DFT results

| formula | space group | functional | remark | result |
|---|---|---|---|---|
| Zr3Ti3SiAs2 | P-62m | SevenNet-0 (machine-learned potential) | - | G_VRH 28.96 GPa; E_Hill 80.58 GPa; C11 154.9 GPa; C12 99.94 GPa; C13 109.5 GPa; C33 164.2 GPa |
| PoTe3Se8 | P2/m | rVV10 | - | G_VRH 15.38 GPa; E_Hill 40.00 GPa; maximum zone-centre phonon frequency ω_max of the modelled cell 201.2 1/cm; TeSe2–PoSe2 mixing energy (R-3m endmembers as reference) 1.516 meV/atom; νH 0.300 |
| intermetallic Ti2PdIn | P4/mmm | SevenNet-l3i5 (machine-learned potential) | - | G_VRH 29.14 GPa; E_Hill 81.20 GPa; C11 142.3 GPa; C12 120.2 GPa; C13 115.6 GPa; C33 152.7 GPa |
| Rb2GeCl5Br | I4mm | PET-OMAD-S (machine-learned potential) | - | G_VRH 7.38 GPa; E_Hill 18.53 GPa; C11 23.35 GPa; C12 5.63 GPa; C13 9.22 GPa; C33 19.25 GPa |
| MoRh2Al3 | P4/mmm | PET-OMAD-S (machine-learned potential) | - | G_VRH 84.95 GPa; E_Hill 221.6 GPa; C11 275.0 GPa; C12 168.8 GPa; C13 138.5 GPa; C33 259.4 GPa |
| lanthanum titanium oxide La2Ti2O7 | C2/m | PET-OMAD-S (machine-learned potential) | doubtful: it relaxed to a cell whose proportions differ from the given one's by over 8% | G_VRH 32.08 GPa; E_Hill 86.37 GPa; νH 0.346; polycrystalline longitudinal elastic wave velocity vl 5.592 km s⁻¹; polycrystalline shear wave velocity 2.711 km s⁻¹; elastic Debye temperature θD 354.2 K |
| Cu2Ga2Te3Se | C2 | r2SCAN meta-GGA | - | G_VRH 28.94 GPa; E_Hill 74.36 GPa; maximum zone-centre phonon frequency ω_max of the modelled cell 222.5 1/cm; CuGaSe2–CuGaTe2 mixing energy (I-42d endmembers as reference) 12.08 meV/atom; νH 0.284; polycrystalline longitudinal elastic wave velocity vl 4.057 km s⁻¹ |
| magnesium copper indium sulfide Mg2CuInS4 | I-42m | DFT (PBEsol) | - | G_VRH 21.19 GPa; E_Hill 57.43 GPa; C11 81.71 GPa; C12 59.46 GPa; C13 57.40 GPa; C33 82.79 GPa |
| RbHg4P2Bi | R-3m | PET-MAD-S 1.6 (machine-learned potential) | - | G_VRH 17.59 GPa; E_Hill 45.68 GPa; C11 76.05 GPa; C12 36.59 GPa; C13 17.37 GPa; C33 55.33 GPa |
| In6NP5 | Pmm2 | DFT (PBEsol) | - | G_VRH 33.00 GPa; E_Hill 85.92 GPa; νH 0.302; Vickers hardness (empirical model) 4.983 GPa; polycrystalline longitudinal elastic wave velocity vl 4.794 km s⁻¹; polycrystalline shear wave velocity 2.554 km s⁻¹ |
| Ca4Sc6O13 | I-43m | DFT (PBEsol) | - | G_VRH 20.26 GPa; E_Hill 55.87 GPa; C11 100.3 GPa; C12 65.00 GPa; C44 22.22 GPa |
| LaPdSiN | P4/nmm | PET-OMat-S (machine-learned potential) | - | G_VRH 53.62 GPa; E_Hill 141.1 GPa; C11 158.7 GPa; C12 94.55 GPa; C13 106.7 GPa; C33 250.8 GPa |